First-principles data

the transition state of the gas-phase ligand exchange SiBr4 + SiH(CH3)3 → SiHBr3 + SiBr(CH3)3, singlet path
functional: ωB97X-D3(BJ)
Si-Br distance (forming bond): 2.74 Å
Si-Br Mayer bond order (forming bond): 0.41